DFT results

1. Al3Sc (scandium trialuminide) [Pm-3m], Pd substitutional on Al (Pd_Al): RPBE (remark: not checked against measurements) ΔEf relative to the most stable Pd site (Al-rich limit set by E_f = 0 for a native defect) 0.01 eV, ΔEf relative to the most stable Pd site (Sc-rich limit set by E_f = 0 for a native defect) 0.00 eV, formation energy relative to the most stable Pd site, at the midpoint of the chemical potential range 0.00 eV
2. CuAl2 [I4/mcm], Pd on Cu's site: DFT (PBEsol) (remark: not checked against measurements) ΔEf relative to the most stable Pd site (Cu-rich limit set by E_f = 0 for a native defect) 0.00 eV, ΔEf relative to the most stable Pd site (Al-rich limit set by E_f = 0 for a native defect) 0.00 eV, formation energy relative to the most stable Pd site, at the midpoint of the chemical potential range 0.00 eV
3. TiSi2 (titanium disilicide) [Fddd], Pd substitutional on Si (Pd_Si), a < b < c axis setting: r2SCAN meta-GGA (remark: not checked against measurements) ΔEf relative to the most stable Pd site (Ti-rich limit set by E_f = 0 for a native defect) 0.00 eV, ΔEf relative to the most stable Pd site (Si-rich limit set by E_f = 0 for a native defect) 4.20 eV, formation energy relative to the most stable Pd site, at the midpoint of the chemical potential range 1.46 eV
4. NiSi (nickel monosilicide) [Pnma], Pd substitutional on Ni (Pd_Ni): r2SCAN meta-GGA (remark: not checked against measurements) ΔEf relative to the most stable Pd site (Ni-rich limit set by E_f = 0 for a native defect) 0.35 eV, ΔEf relative to the most stable Pd site (Si-rich limit set by E_f = 0 for a native defect) 0.00 eV, formation energy relative to the most stable Pd site, at the midpoint of the chemical potential range 0.00 eV
5. MoSi2 (moly disilicide) [I4/mmm], Pd substitutional on Mo (Pd_Mo): RPBE (remark: not checked against measurements) ΔEf relative to the most stable Pd site (Mo-rich limit set by E_f = 0 for a native defect) 3.42 eV, ΔEf relative to the most stable Pd site (Si-rich limit set by E_f = 0 for a native defect) 0.00 eV, formation energy relative to the most stable Pd site, at the midpoint of the chemical potential range 0.00 eV
6. CoSi2 (cobalt disilicide) [Fm-3m], Pd substitutional on Co (Pd_Co): r2SCAN meta-GGA (remark: not checked against measurements) ΔEf relative to the most stable Pd site (Co-rich limit set by E_f = 0 for a native defect) 0.00 eV, ΔEf relative to the most stable Pd site (Si-rich limit set by E_f = 0 for a native defect) 0.00 eV, formation energy relative to the most stable Pd site, at the midpoint of the chemical potential range 0.00 eV
7. NiAl (nickel monoaluminide) [Pm-3m], Pd substitutional on Ni (Pd_Ni): DFT (PBEsol) (remark: not checked against measurements) ΔEf relative to the most stable Pd site (Ni-rich limit set by E_f = 0 for a native defect) 0.10 eV, ΔEf relative to the most stable Pd site (Al-rich limit set by E_f = 0 for a native defect) 0.00 eV, formation energy relative to the most stable Pd site, at the midpoint of the chemical potential range 0.00 eV